Computed values

With r2SCAN, we obtain for the (10-12) surface of ZrVC2 [P63/mmc] a surface energy of 2.0 J/m^2.